Calculations on trigonal HfNb2Zr3C3N3 (space group P31m) with PET-OMAD-S (machine-learned potential) yield a mean atomic volume of 12 Å³ per atom.